Simulation summary

We ran PBEsol on neutral antisite Ge on the Si sublattice in ordered Sn₀.₂₅Si₀.₂₅Ge₀.₅ (space group Pmn2₁, orthorhombic) (32-atom cell, from the pure elements) and found that its energy of formation is -0.06 eV.
When the (001) surface of niobium disulfide (space group P4₂/mnm, tetragonal) (9.9 Å film) is calculated with PBEsol, the surface energy σ is 0.94 J m⁻².
When the (10-10) surface of Ti₂CN (space group R-3m, rhombohedral) (3.5 Å film) is calculated with r2SCAN, the work function is 3.13 eV.
We ran PBEsol on In₂ScGaAl₄O₁₂ (space group P1, triclinic) (remark: doubtful: it relaxed to a cell whose proportions differ from the given one's by over 8%) and found that its V/N is 10.8 Å3/atom.